When the band of the Si-O stretch of OH bonded to Si (the 3rd highest in wavenumber of 3 such; one mode per cell) at the reacting site after the step O-H* + Si(nPr)(OMe)3 → O-Si(OMe)3* + C3H8 on α-cristobalite SiO₂(101) with a single-silanol density of 4.9 nm⁻² (1.6 nm² cell) is calculated with PBEsol (remark: not checked against measurements; the product may have lower forms), the absolute IR intensity A per cell (E-field perpendicular to the surface) is 27 km/mol.